Compound & Symmetry & Functional & Field gradient Vzz (Au) [×10²¹ V/m²] & Field gradient's asymmetry (Au) \\
\hline
CaAu$_4$Al$_2$ & I4/mmm, #139 & r2SCAN & 16.2 & 0.32 \\